First-principles data

formula	symmetry	system	theory	result
Ba₂SrHf₂O₇	I4/mmm	neutral hafnium vacancy, 24-atom cell, from the pure elements	PET-OMat-S (machine-learned potential)	defect formation enthalpy ΔHf 16.14 eV
HfZr2N3	P-6m2	-	r2SCAN	density of states within about 0.4 eV of the Fermi energy 0.237 states/eV per atom